According to r²SCAN, triclinic Al2SnI2Br4 (P1) (remark: doubtful: it includes the strain energy of another functional's geometry) has a mixing energy relative to Al2SnI6 and Al2SnBr6 in the R3 structure of -1.344 meV atom⁻¹.